TaMo3Se8 (space group No. 44), Sc_Mo (site 2 of 2), 1-in-6 replacement; MACE-MPA-0 (machine-learned potential) (remark: doubtful: it includes the strain energy of another functional's geometry); ΔE_sub -0.8 eV
Ba2Pd4Sn3Bi (space group No. 115), Cd_Sn (4-fold site), 1-in-9 replacement; PBEsol; ΔE_sub 0.5 eV